Computed values

Q: What does HSE06 on r2SCAN geometries give for an H atom (neighbours Ga at 1.57 Å (which has 3 O), Zn at 2.13 Å (3 O); nearest O at 2.52 and 2.53 Å) at an O vacancy holding one H (charge -1; as H on metal; the missing O was bonded to 1 In, 1 Ga and 1 Zn; nearest metals Zn at 1.8 Å, In at 1.8 Å, In at 2.8 Å, In at 2.9 Å and Ga at 3.1 Å) in a-In–Ga–Zn–O with cation ratio In:Ga:Zn = 4:2:3 (remark: such values missed their lab check, which had only other elements; a learned potential made the glass; metals trap two of the electrons, and in HSE06 such forms are almost never as stable as charge +1)?
A: The quadrupole coupling C_Q of ²H is 0.073 MHz and the field-gradient asymmetry η is 0.12.

Q: What does HSE06 on r2SCAN geometries give for an H atom (neighbours Zn at 1.64 Å (which has 3 O), In at 1.89 Å (5 O); nearest O at 2.59 and 2.64 Å) at an O vacancy holding one H (charge -1; as H on metal; the missing O was bonded to 2 In and 2 Zn; nearest metals Zn at 1.8 Å, In at 2.0 Å, In at 2.3 Å, Zn at 2.4 Å and Zn at 3.3 Å) in amorphous ternary oxide containing indium and zinc in a mole ratio of 1 to 3 (remark: such values missed their lab check, which had only other elements; a learned potential made the glass; it may ionize in a larger cell; metals trap two of the electrons, and in HSE06 such forms are almost never as stable as charge +1)?
A: The quadrupole coupling C_Q of ²H is 0.078 MHz and the field-gradient asymmetry η is 0.18.

Q: What does HSE06 on r2SCAN geometries give for an H atom (neighbours Zn at 1.79 Å (which has 3 O), In at 1.94 Å (5 O); nearest O at 2.73 and 2.86 Å) at an O vacancy holding one H (charge +1; as H on metal; the missing O was bonded to 1 In, 1 Ga and 1 Zn; nearest metals Zn at 1.8 Å, In at 2.0 Å, Ga at 2.8 Å, Zn at 3.0 Å and Zn at 3.3 Å) in amorphous InGaZnO4 of low density (5.24 g/cm³) (remark: such values missed their lab check, which had only other elements; a learned potential made the glass; the structure isn't a minimum in HSE06)?
A: The quadrupole coupling C_Q of ²H is 0.058 MHz and the field-gradient asymmetry η is 0.09.

Task: estimate the DFT (r2SCAN) result for an H atom (of a hydroxyl; nearest O at 0.983 and 1.86 Å; its O has Ga at 1.88 Å (which has 4 O), Zn at 1.99 Å (3 O)) at an O vacancy holding two H (charge +2; as one H on metal and a hydroxyl; the missing O was bonded to 2 In and 2 Zn; nearest metals Zn at 1.8 Å, In at 2.1 Å, In at 2.4 Å, Zn at 3.0 Å and Ga at 3.4 Å) in a-In–Ga–Zn–O with cation ratio In:Ga:Zn = 1:1:2 (remark: such values missed their lab check, which had only other elements; a learned potential made the glass).
Answer: quadrupole coupling C_Q of ²H 0.242 MHz and field-gradient asymmetry η 0.07

Task: estimate the DFT (r2SCAN) result for an H atom (neighbours Ga at 1.65 Å (which has 4 O), Ga at 1.73 Å (4 O); nearest O at 2.40 and 2.47 Å) at an O vacancy holding one H (charge +1; as H on metal; the missing O was bonded to 3 Ga; nearest metals Ga at 1.7 Å, Ga at 1.8 Å, Ga at 2.4 Å, Ga at 3.0 Å and Ga at 3.1 Å) in glassy Ga₂O₃ (remark: such values missed their lab check, which had only other elements; a learned potential made the glass; includes a lasting rearrangement of the glass).
Answer: quadrupole coupling C_Q of ²H 0.070 MHz and field-gradient asymmetry η 0.54

Q: What does LAK on r2SCAN geometries give for an H atom (neighbours In at 1.80 Å (which has 4 O), Zn at 1.80 Å (4 O); nearest O at 2.48 and 2.55 Å) at interstitial H (charge -1; as H on metal; nearest metals In at 1.8 Å, Zn at 1.8 Å, In at 3.0 Å, Zn at 3.1 Å and Zn at 3.2 Å) in amorphous In-Ga-Zn oxide (In:Ga:Zn = 2:1:2) (remark: such values missed their lab check, which had only other elements; a learned potential made the glass; usually not the lowest form at this charge)?
A: The quadrupole coupling C_Q of ²H is 0.043 MHz and the field-gradient asymmetry η is 0.79.

Q: What does HSE06 on r2SCAN geometries give for an H atom (of a hydroxyl; nearest O at 1.003 and 1.71 Å; its O has Zn at 1.94 Å (which has 4 O), Zn at 2.05 Å (4 O), Zn at 2.07 Å (4 O)) at interstitial H (charge +1; as a hydroxyl; nearest metals Zn at 2.4 Å, Zn at 2.4 Å, Zn at 2.6 Å, Zn at 2.8 Å and Zn at 2.8 Å) in amorphous ternary oxide containing gallium and zinc in a mole ratio of 1 to 5 (remark: such values missed their lab check, which had only other elements; a learned potential made the glass; includes a lasting rearrangement of the glass)?
A: The quadrupole coupling C_Q of ²H is 0.187 MHz and the field-gradient asymmetry η is 0.06.

Q: What does LAK on r2SCAN geometries give for an H atom (of a hydroxyl; nearest O at 0.967 and 2.35 Å; its O has Zn at 2.03 Å (which has 5 O), In at 2.11 Å (6 O), Zn at 2.23 Å (6 O)) at interstitial H (charge +1; as a hydroxyl; nearest metals Zn at 2.4 Å, In at 2.4 Å, Zn at 2.5 Å, Zn at 2.7 Å and Zn at 2.7 Å) in a-In–Ga–Zn–O with cation ratio In:Ga:Zn = 1:3:2 (remark: such values missed their lab check, which had only other elements; a learned potential made the glass)?
A: The quadrupole coupling C_Q of ²H is 0.298 MHz and the field-gradient asymmetry η is 0.05.